DFT results

At the r²SCAN level, an extra Al atom in hydrogenated amorphous carbon (a-C:H) with 36% H (charge 0, mean over cells' lowest sites) (remark: this method missed its lab check; the glass is a bond-switching model; an electronic state is unsure) shows a distance from Al to its nearest neighbor of 2.04 angstrom.

At the r²SCAN level, an extra Al atom in amorphous HfSiO4 (charge +3, mean over cells' lowest sites) (remark: this method missed its lab check; a learned potential made the glass) shows a distance from Al to its nearest neighbor of 1.77 angstrom.

At the r²SCAN level, an Al atom inserted into amorphous Al2O3 (q = +3, average of the lowest-energy sites of the cells) (remark: this method missed its lab check; a learned potential made the glass) shows a distance from Al to its nearest neighbor of 1.76 angstrom.

According to PBEsol, Al on Rh's site at the 1/2⟨110⟩ 60° dislocation in Rh (Fm-3m) (Burgers vector 1/2⟨110⟩, line along ⟨110⟩, glide plane (111), one defect per 8.0 Å of line) has a shortest interatomic distance to Al at the core of 2.56 angstrom, a net charge of Al at the dislocation core from Löwdin population analysis of -0.44 e, a distance of the lowest-energy site from the dislocation core centre of 3.0 angstrom and an excess Voronoi volume of its most stable site in the clean dislocation core of 7.3 %.

According to r²SCAN, an Al atom inserted into amorphous GeO2 (q = +1, average of the lowest-energy sites of the cells) (remark: this method missed its lab check; a learned potential made the glass) has a distance from Al to its nearest neighbor of 1.69 angstrom.

According to r²SCAN, an extra aluminum atom in a bond-switched, ordinary-density glassy SiO2 model (q = +2, average of the lowest-energy sites of the cells) (remark: this method missed its lab check; the glass is a bond-switching model) has a distance from Al to its nearest neighbor of 1.90 angstrom.

According to r²SCAN, an added aluminum atom in borosilicate glass with B:Si = 4:15 (q = +3, average of the lowest-energy sites of the cells) (remark: this method missed its lab check; the glass is a bond-switching model) has a distance from Al to its nearest neighbor of 1.85 angstrom.

At the RPBE level, aluminum replacing nickel at the pure edge (1/2)⟨110⟩ dislocation in cubic Ni (Fm-3m) (slip vector 1/2⟨110⟩ on (111), line sense along ⟨112⟩, one defect per 8.7 Å of dislocation length) shows a shortest interatomic distance to Al at the core of 2.44 angstrom, a net charge of Al at the dislocation core from Löwdin population analysis of -0.88 e, a Hirshfeld magnetic moment of Al at the dislocation core of 0.06 Bohr magnetons, a distance of the lowest-energy site from the dislocation core centre of 1.9 angstrom and an excess Voronoi volume of its most stable site in the clean dislocation core of 5.5 %.

According to r²SCAN, an interstitial Al in organosilicate glass (SiCOH) where methyl groups number one-third of the Si atoms (q = +2, average of the lowest-energy sites of the cells) (remark: this method missed its lab check; the glass is a bond-switching model) has a distance from Al to its nearest neighbor of 1.83 angstrom.

According to r²SCAN, an Al atom inserted into amorphous SnO2 (q = +3, average of the lowest-energy sites of the cells) (remark: this method missed its lab check; a learned potential made the glass) has a distance from Al to its nearest neighbor of 1.80 angstrom.

At the r²SCAN level, an Al atom inserted into amorphous CaMgSi2O6 (q = +1, average of the lowest-energy sites of the cells) (remark: this method missed its lab check; a learned potential made the glass) shows a distance from Al to its nearest neighbor of 1.77 angstrom.

According to PBEsol, Al on W's site at the 1/2⟨111⟩ 71° mixed dislocation in W (Im-3m) (Burgers vector 1/2⟨111⟩, line along ⟨111⟩, glide plane (110), one defect per 8.2 Å of line) has a nearest-neighbor distance of Al in the bulk of 2.75 angstrom and a net charge on the aluminum atom from Löwdin population analysis, in the bulk of -0.57 e.

At the r²SCAN level, an interstitial Al atom in a-SiC:H with 42% H (q = +3, average of the lowest-energy sites of the cells) (remark: this method missed its lab check; the glass is a bond-switching model) shows a distance from Al to its nearest neighbor of 1.66 angstrom.

According to r²SCAN, an Al atom inserted into amorphous Ta2O5 (q = +3, average of the lowest-energy sites of the cells) (remark: this method missed its lab check; a learned potential made the glass) has a distance from Al to its nearest neighbor of 1.76 angstrom.

At the r²SCAN level, an excess Al atom dissolved in P-doped SiO2 glass with P:Si of 1:8 (q = 0, average of the lowest-energy sites of the cells) (remark: this method missed its lab check; the glass is a bond-switching model; charge or spin leaves the guest in some cells) shows a distance from Al to its nearest neighbor of 1.70 angstrom.

According to r²SCAN, an Al atom inserted into amorphous TiSi2O6 (q = +3, average of the lowest-energy sites of the cells) (remark: this method missed its lab check; a learned potential made the glass) has a distance from Al to its nearest neighbor of 1.74 angstrom.